With LAK on r²SCAN geometries, we obtain for a Zn atom (bonded to 5 O; to 6 O without the defect; 2.10 Å from the defect) at an O vacancy holding two H (charge +2; as one H on metal and a hydroxyl; the missing O was bonded to 1 Ga and 3 Zn; nearest metals Ga at 1.7 Å, Zn at 2.1 Å, Zn at 2.2 Å, Zn at 2.7 Å and Ga at 3.0 Å) in amorphous 1:3:2 indium-gallium-zinc oxide (remark: such values missed their lab check; a learned potential made the glass; includes a lasting rearrangement of the glass) a zinc-67 quadrupolar coupling C_Q of 18.3 MHz.
Calculations on bis(ethylcyclopentadienyl)ruthenium adsorbed on a full inhibitor layer of butyltrihydroxysilane (bound by Si(nBu)(OH)3 → SiC4H11O3* + H*; 2.8 per nm²) on model SiOCH: methylated a-SiO$_2$, 2.8 Si-CH$_3$ nm⁻², 1.4 OH nm⁻² (A = 1.45 nm² per cell) with r²SCAN+rVV10 (remark: not checked against measurements; one patch of a glass that a learned potential made; the slab may have a lower form) yield an adsorption energy of the intact molecule, negative when bound of -0.79 eV.
With PBE0-D3(BJ)//ωB97X-D3(BJ), we obtain for the process RuOF$_4$(g) + e⁻ → RuOF$_3$(g) + F⁺(g) + 2e⁻ (remark: not checked against measurements) a thermochemical reaction threshold ΔE(0 K) of 20.25 eV.
Calculations on an O atom (neighbours Ga at 1.88 Å (which has 4 O), In at 2.18 Å (6 O), In at 2.26 Å (5 O), In at 2.29 Å (5 O); 2.72 Å from the defect) at an O vacancy (charge 0; the missing O was bonded to 2 In and 2 Zn; nearest metals Zn at 1.5 Å, Zn at 1.9 Å, In at 1.9 Å, In at 2.4 Å and Ga at 3.5 Å) in amorphous phase of InGaZnO$_4$ (270 K/ps quench) with r²SCAN with half a core hole (remark: such values missed their lab check; a learned potential made the glass) yield a defect-induced shift of the same atom's O K-edge onset of -0.58 eV and an O K-edge absorption centroid shift relative to the same atom without the defect of -0.18 eV.
With LAK ΔSCF on r²SCAN geometries, we obtain for the nearest metal to an H on metal at an O vacancy holding one H (charge -1; with two electrons trapped on metals) in amorphous 2:1:1 indium-gallium-zinc oxide (remark: not checked against measurements; a learned potential made the glass; most sites may ionize in a larger cell; some sites include a lasting rearrangement of the glass; most sites are probably less stable than at charge +1) a site-to-site variation (1σ) in the In 3d core-level shift across the 4 sites where the atom in question is In of 0.21 eV and a site-to-site variation (1σ) in the Zn 2p core-level shift across the 6 sites where the atom in question is Zn of 0.17 eV.
With PBE0-D3(BJ), we obtain for gaseous GeCl3(OMe) a minimum Ge-Cl distance from the central atom to a ligand of 2.105 Å, a longest Ge-Cl bond length, centre to ligand of 2.124 Å, a distance from the central Ge to the ligand O atom of 1.738 Å, an intrinsic atomic orbital partial charge on the central germanium of 1.20 e and a QTAIM atomic charge q(Ge) at the central atom of 2.12 e.
Calculations on bis(ethylcyclopentadienyl)ruthenium adsorbed on a full inhibitor layer of ethanol (bound by EtOH + OH* → C2H5O* + H2O; 4.1 per nm²), less one molecule per cell, on a-TiO$_2$ with an OH site density of 4.1 sites/nm² (1.46 nm² surface unit cell, gas-phase pressure of 10 Pa) with transition-state theory on HSE06-D3(BJ)//r²SCAN+rVV10 (remark: not checked against measurements; one patch of a glass that a learned potential made; with estimated vibrations) yield a lg θ$_{eq}$ for molecular adsorption at 250 °C, with no reactions considered of -6.1.
Calculations on Al-doped stepped Mo(321) (one dopant atom on the Mo site 4.0 Å below the surface) with BEEF-vdW on rescaled rev-vdW-DF2 geometries (remark: the same calculation in rev-vdW-DF2 missed its lab check on pure metals) yield a substitutional formation energy E$_{form}$ (Al supplied by solid aluminum, Mo removed to solid molybdenum) of -0.53 eV.
With r2SCAN, we obtain for carbon replacing oxygen (C$_\text{O}$) in monoclinic HfO$_2$ in P2$_1$/c, #14 (4-fold Hf-coordinated O site, mean distance 2.20 Å, total magnetic moment 1 μB for q = +1 and 0 μB for q = 0, metastable configuration for q = +1) (remark: one charge is never the lowest (negative U); the spin is unsure; such energies were too low in their lab check) an E$_{em}$ for electron capture at q = +1 (vertical, if radiative) of 1.36 eV and a vertical optical ionization energy, electron to the conduction band, initial charge state 0 of 3.64 eV.
Calculations on the gas-phase dissociative ionization e⁻ + CFClBr2 → CFClBr + Br⁺ + 2 e⁻ with PBE0-D3(BJ)//ωB97X-D3(BJ) yield a thermochemical reaction threshold ΔE(0 K) of 14.17 eV.
With r²SCAN+rVV10, we obtain for tetragonal (P42/nmc) ZrO2 with Si on 6.25% of the cation sites (clamped to the polar phase's (111) plane at +3% biaxial strain, in its own lowest orientation, one quasi-random Zr30Si2O64 cell) (remark: not checked against measurements; the tetragonal cell is distorted, and is tetragonal only on average) a smallest of the three pseudocubic lattice parameters of 5.094 Å, a pseudocubic lattice parameter b$_{pc}$, with a$_{pc}$ ≤ b$_{pc}$ ≤ c$_{pc}$ of 5.170 Å and a longest pseudocubic lattice parameter of 5.251 Å.
With r²SCAN+rVV10 on rescaled r²SCAN geometries, we obtain for interstitial fluorine (F$_\text{i}$) in AlIr in Pm$\bar{3}$m, #221 (energetically preferred site, F with 2 Al and 2 Ir neighbors, referenced to F$_2$ gas) (remark: not checked against measurements; the real crystal is probably full of vacancies, unlike this ideal one) an energy of solution ΔE$_{sol}$ (ZPE not included) of 1.92 eV and a ΔE$_{sol}$ (with r2SCAN ZPE correction) of 1.97 eV.
Calculations on the initial uptake of tricarbonyl(trimethylenemethane)ruthenium after the inhibitor (dimethylamino)trimethylsilane (100 Pa; a full layer wherever it stays) on bare NiSi(010), in the setting Pnma, whose b is the shortest axis versus amorphous SiO2 with 4.1 OH per nm² (precursor at 10 Pa) with transition-state theory on r²SCAN+rVV10 (no better than guessing on published processes) (remark: this method missed its lab check on sticking probabilities; first steps on ideal surfaces, not a film's selectivity; one patch of a glass that a learned potential made; the limits are for a further step that takes 1 s or no time; the reference surface relaxed to a lower form; the slab has a lower form; this approach missed its lab check on selectivity; uptake on NiSi(010) may be too low; uptake on SiO2 is rough) yield a log₁₀ of uptake rate on NiSi(010) over SiO$_2$ (lower limit, 150 °C) of 33.9, a log₁₀ of uptake rate on NiSi(010) over SiO$_2$ (lower limit, 250 °C) of 27.1, an upper-bound log10 uptake-rate ratio NiSi(010)/SiO$_2$ at 150 °C of 37.5 and an upper-bound log10 uptake-rate ratio NiSi(010)/SiO$_2$ at 250 °C of 33.4.
Calculations on the product complex of the gas-phase abstraction Ru(CH2CHCHCH2)(PhEt) + OH → Ru(cyclo[C(CHCH3)CHCHCHCHCH])(CH2CHCHCH2) + H2O (doublet; PhEt: ethylbenzene) with ωB97M-V//ωB97X-D3(BJ) (remark: not checked against measurements) yield an enthalpy minus the summed enthalpies of the isolated reactants, all at 298 K of -135.6 kJ mol⁻¹.
With ωB97M-V//ωB97X-D3(BJ), we obtain for the Br-loss channel forming ReO⁻ in DEA to gaseous ReOBr (remark: not checked against measurements) a thermochemical reaction threshold ΔE(0 K) of 2.39 eV.
With rev-vdW-DF2//r²SCAN+rVV10, we obtain for the reaction Cl* + H* → HCl(g) (recombinative desorption) at the two atoms of one dimer (Si-Cl and Si-H) on otherwise uncovered Si(001)-2×1 surface, one Sn atom buried just below the reacting site (A = 2.36 nm² per surface cell) (remark: not checked against measurements) a reaction energy with products at infinite separation of 2.59 eV, a pre-desorption reaction energy (to adsorbed products) of 2.34 eV and a desorption energy of the gaseous product of 0.25 eV.